Computed values

At the HISS level, Mg on Hf's site near the interface of monoclinic HfO2(001) on amorphous SiO2 (1.2 Å into the monoclinic HfO2 from interface 2, at a site bonded to 7 O) (remark: one site in one model; shallow levels aren't counted; a charge that is stable in HSE06 wasn't tried in r2SCAN) shows a stable charge q for EF at the VBM of monoclinic HfO2 of 2 e and a most stable charge state with the Fermi level at the conduction-band minimum of monoclinic HfO2 of -2 e.